With SevenNet-0+D3(BJ) (machine-learned potential), we obtain for AsOF [P21] (started as P1) a bulk modulus K of 13 GPa.